DFT results

Formula & Symmetry & System & Method & Remark & Result \\
\hline
InGa4AsSb4 & Imm2 & - & hybrid DFT (HSE06) & - & computed smallest direct gap 0.643 eV \\
TaV$_{5}$W$_{6}$ & Immm & (001) face, slab thickness = 19.6 Å & DFT (r2SCAN) & - & computed band gap 0.0 eV \\
WMo$_{2}$SnS$_{8}$ & P$\bar{6}$m2 & point defect Br$_{S}$ (site 1 of 4), substitution level 1/24 & rVV10 & - & density of states within about 0.4 eV of the Fermi level 0.296 states/eV per atom \\
Sr$_{2}$CdBiSb & Cmc2$_{1}$ & - & vdW-DF-cx & doubtful: it includes the strain energy of another functional's geometry & formation energy -0.9 eV/atom \\
Al$_{8}$P$_{6}$AsSb & Amm2 & neutral point defect Sb$_{i}$, 32-site supercell & DFT (r2SCAN) & - & computed gap between filled and empty levels 0.000 eV \\
CsYSnCl$_{6}$ & P312 & point defect Se$_{Cl}$, 2.78% Se-doped & DFT (r2SCAN) & - & net spin moment of the cell 1 μB; largest spin moment on one atom 0.251 μB \\
Fe5Co3PdNi & P4mm & - & DFT (r2SCAN) & doubtful: it relaxed to a cell whose proportions differ from the given one's by over 8% & transverse speed of sound in a polycrystal 2.741 km/s; elastic Debye temperature 401.0 K \\
scheelite-type barium tungstate & I4$_{1}$/a & point defect Zr$_{Ba}$, substitution level 1/4 & WC & doubtful: it includes the strain energy of another functional's geometry & substitution energy 3.4 eV \\
BaCoNiP$_{2}$ & I$\bar{4}$m2 & (100) face, slab thickness = 3.8 Å & DFT (r2SCAN) & - & surface energy 1.0 J/m2 \\
CsKNaUCl$_{6}$ & F$\bar{4}$3m & - & DFT (r2SCAN) & doubtful: the cell and its end members may not have kept one structure & energy of mixing from Cs2NaUCl6 and K2NaUCl6 in the Fm-3m structure 0.768 meV/atom \\
YSc$_{2}$AlN$_{4}$ & C2/m & neutral point defect Y$_{Al}$, supercell size: 32 atoms, reference: pure elements & DFT (PBEsol) & - & formation energy -1.3 eV \\
Ba3CaGe2O8 & P-3m1 & Se substituting for O (2-fold site), 1 in 16 & DFT (PBEsol) & - & computed widest gap near the Fermi level 3.471 eV; computed gap between filled and empty levels 3.471 eV \\
LaPt$_{2}$Ge & Pnma & (100) face, slab thickness = 3.8 Å & r2SCAN+SOC & doubtful & density of states within about 0.2 eV of the Fermi level 0.559 states/eV per atom \\
sodium aurate & Cmcm & (100) face, slab thickness = 9.0 Å & SCAN+rVV10 & doubtful: it includes the strain energy of another functional's geometry & surface energy 0.4 J/m2 \\
CdHg$_{4}$Se$_{2}$Te$_{3}$ & R3m & (11$\bar{2}$0) face, slab thickness = 4.5 Å & hybrid DFT (HSE06) & - & computed smallest direct gap 2.011 eV \\
Sc$_{2}$IrCo & Fm$\bar{3}$m & neutral point defect Co$_{Ir}$, 32-site supercell & DFT (r2SCAN) & - & mean outward shift of the defect site's first shell of neighbours -0.021 Å; largest shift of a host atom 0.021 Å \\
Na$_{5}$BrI$_{4}$ & I4/mmm & (001) face, slab thickness = 15.8 Å & DFT (r2SCAN) & - & ionization energy 6.3 eV \\
WRh2Co & Ama2 & (100) surface, 8.5 Å film & hybrid DFT (HSE06) & doubtful & work function 5.1 eV \\
D019 MoIr$_{3}$ & - & point defect Cr$_{Ir}$, substitution level 1/18 & SevenNet-0 (machine-learned potential) & - & substitution energy 0.2 eV \\
Cu$_{2}$CdSiS$_{3}$Se & Cm & - & r2SCAN+D3(BJ)-ATM & - & formation energy -0.6 eV/atom \\
filled skutterudite LaRu$_{4}$As$_{12}$ & Im$\bar{3}$ & - & r2SCAN+SOC & - & density of states within about 0.4 eV of the Fermi level 0.424 states/eV per atom \\
tin sesquiselenide & P$\bar{3}$m1 & - & optB88-vdW & - & density of states within about 0.2 eV of the Fermi level 0.483 states/eV per atom; shear modulus (Hill average) 13.10 GPa; Young's modulus (Hill average) 35.15 GPa; elastic constant C11 68.28 GPa; elastic constant C12 26.60 GPa; elastic constant C13 24.18 GPa \\
LuIrAl & P$\bar{6}$2m & (10$\bar{1}$0) face, slab thickness = 12.0 Å & PET-OMat-S (machine-learned potential) & - & surface energy 1.4 J/m2 \\
Sc$_{4}$SiPS$_{2}$ & I$\bar{4}$m2 & (100) face, slab thickness = 5.2 Å & HISS & - & computed band gap 0.0 eV \\
BaSrTiSnO$_{6}$ & F$\bar{4}$3m & - & DFT (PBEsol) & - & shear modulus (Hill average) 101.3 GPa; Young's modulus (Hill average) 252.9 GPa; highest zone-centre vibration of the computed cell 784.9 cm⁻¹; Poisson's ratio (Hill average) 0.249; longitudinal speed of sound in a polycrystal 6.957 km/s; transverse speed of sound in a polycrystal 4.024 km/s \\
LaRhSi & P2$_{1}$3 & point defect Ga$_{Si}$, substitution level 1/8 & DFT (r2SCAN) & - & substitution energy 0.8 eV \\
Mg$_{6}$Rh$_{2}$Pd & P$\bar{3}$m1 & - & DFT (PBEsol) & - & computed band gap 0.0 eV \\
GaAl$_{2}$BAs$_{4}$ & R3m & point defect Ge$_{Ga}$, substitution level 1/4 & DFT (LDA) & doubtful: it includes the strain energy of another functional's geometry & substitution energy 1.2 eV \\
half-Heusler TiPtGe & F$\bar{4}$3m & - & DD-RSH-CAM & - & computed widest gap near the Fermi level 1.339 eV; computed gap between filled and empty levels 1.339 eV \\
CsLu$_{2}$Br$_{7}$ & Cmmm & - & DFT (r2SCAN) & - & mean electron effective mass 0.84 m_e \\
Ba$_{8}$ZnGa$_{2}$ & C2/m & (110) face, slab thickness = 11.0 Å & DFT (r2SCAN) & - & density of states within about 0.2 eV of the Fermi level 1.029 states/eV per atom \\
MoSn$_{4}$S$_{10}$ & C2/m & 2D sheet, number of layers: 2 & r2SCAN+rVV10 & - & net magnetic moment 0.1 μB/atom \\